Within r²SCAN+rVV10, a neutral missing N atom in monoclinic Ca₂N₂Pt (C2/m) is found to have a change of the net moment by a vacancy of 1 μB.